Simulation summary

AgPtTa3W3 (Pmmm, no. 47) by PET-MAD-S 1.6 (machine-learned potential) -> B0 230 GPa